Simulation summary

With r2SCAN meta-GGA, we obtain for Co4PtGa5 [P4/mmm] a magnetic moment per atom of 0.00 μB/atom.